Calculated properties

ordered V3Al0.5Ga0.5 (Amm2) (constrained to the Ta6AlGa lattice) was studied in DFT (LDA), where its density of states within about 0.2 eV of the Fermi level equals 1.201 states/eV per atom.
C1 Pb1 Si8 (R3m) was studied in DFT-PBEsol (remark: doubtful), where its density of states within about 0.2 eV of the Fermi level equals 0.177 states/eV per atom.
Fe2IrRh3Pt3 (Cm) (+1% biaxial strain in the (010) plane) was studied in DFT-r2SCAN (remark: not the ground state), where its density of states within about 0.2 eV of the Fermi level equals 1.052 states/eV per atom, its spin polarisation near the Fermi level equals -2.02 % and its largest spin moment on one atom equals 3.319 μB.
Sc2InSe (R-3m) (+3% uniaxial strain along [11-20]) was studied in OFR2, where its density of states within about 0.2 eV of the Fermi level equals 0.554 states/eV per atom and its mean Fermi velocity equals 3.829 10⁵ m/s.
Within vdW-DF2, Sr4AuZn3 (Pmm2) is found to have a density of states within about 0.2 eV of the Fermi level of 0.743 states/eV per atom.
Cr3 Ta5 (P4/mmm) (constrained to the Ta5Mo3 lattice) was studied in DFT-r2SCAN, where its density of states within about 0.2 eV of the Fermi level equals 1.236 states/eV per atom.
Within r2SCAN+rVV10, TiNb4Mo5 (P4/mmm) (remark: doubtful) is found to have a density of states within about 0.2 eV of the Fermi level of 0.829 states/eV per atom.
Co7 Ti1 (Fm-3m) ((001) in-plane biaxial strain of -1.5%) was studied in DFT-PBEsol, where its density of states within about 0.2 eV of the Fermi level equals 1.248 states/eV per atom, its spin polarisation near the Fermi level equals -44.15 %, its largest spin moment on one atom equals 1.349 μB, its magnetocrystalline anisotropy (positive for an easy axis) equals 0.022 meV/atom, its magnetocrystalline anisotropy per volume (positive for an easy axis) equals 0.335 MJ/m³ and its orbital moment of the most magnetic element equals 0.057 μB.